We ran r²SCAN on ordered MgSe0.2S0.8 (space group I4/mmm) (remark: without LO-TO splitting) and found that its highest zone-center phonon frequency is 358 cm⁻¹.